DFT results

At the LDA level, Sr2LaRuO6 (space group R-3) (remark: doubtful: it includes the strain energy of another functional's geometry) shows a formation energy per atom of -2.68 eV atom⁻¹.

At the PBEsol level, PtCoSi4 (space group R-3m) shows a formation energy per atom of -0.56 eV atom⁻¹.

According to PBEsol, Hf2ZrSiO8 (space group I-4m2) has a formation energy per atom of -3.19 eV atom⁻¹.

In experiments on ZrC (Fm-3m), the formation enthalpy is -47 kcal/mol (single crystal, 298.15 K). At the PBE level, ZrC (space group P63/mmc) (initial space group P63/mmc) shows a formation energy per atom of -0.76 eV atom⁻¹.

According to r2SCAN, AlTaO4 (space group C2/c) (remark: doubtful: it includes the strain energy of another functional's geometry) has a formation energy per atom of -3.12 eV atom⁻¹.

According to PBEsol, TaRu3 (space group Pm-3m) (remark: doubtful: it includes the strain energy of another functional's geometry) has a formation energy per atom of -0.16 eV atom⁻¹.

Experiment gives AuIn2 (Fm-3m) a formation enthalpy of -18 kcal/mol (298.15 K). According to PBE, AuIn2 (space group P-3m1) has a formation energy per atom of -0.13 eV atom⁻¹.

According to LDA, NbPt2S6 (space group C2/m) (remark: doubtful: it includes the strain energy of another functional's geometry) has a formation energy per atom of -0.63 eV atom⁻¹.

At the PBE level, HfZr3S8 (space group Pmm2) shows a formation energy per atom of -1.34 eV atom⁻¹.

At the PBE+D3(BJ) level, LiVNBr (space group P-6m2) shows a formation energy per atom of -0.67 eV atom⁻¹.

At the PET-OMat-S (machine-learned potential) level, Cd2BiAsSe6 (space group P31m) shows a formation energy per atom of -0.18 eV atom⁻¹.

At the r2SCAN level, TiSn2Se6 (space group R-3) (remark: doubtful: it includes the strain energy of another functional's geometry) shows a formation energy per atom of -0.63 eV atom⁻¹.